Calculated properties

We ran r²SCAN on Ge6La3N11 (space group P4bm) and found that its hole–LO-phonon Fröhlich coupling α_h is 3.01, its hole polaron stabilization energy is 171 meV, its polaron mass for holes is 4.0 m_e and its mean polar LO phonon energy is 55 meV. When ordered Ge0.3125Si0.6875 (space group P1) is calculated with r²SCAN, the hole–LO-phonon Fröhlich coupling α_h is 0.002, the hole polaron stabilization energy is 0.032 meV and the mean polar LO phonon energy is 18 meV. When BaF8La2 (space group C2/m) is calculated with r²SCAN, the hole–LO-phonon Fröhlich coupling α_h is 13.0 and the mean polar LO phonon energy is 36 meV. We ran r²SCAN on Pb2UTeO8 (space group P21/c) and found that its hole–LO-phonon Fröhlich coupling α_h is 3.40, its hole polaron stabilization energy is 171 meV, its polaron mass for holes is 3.2 m_e and its mean polar LO phonon energy is 48 meV.